Simulation summary

GePd2Si [Pmc2_1, #26]; r2SCAN (remark: doubtful: it includes the strain energy of another functional's geometry); excess enthalpy over a mechanical mixture of Pnma PdGe and Pnma PdSi: 14.30 meV atom⁻¹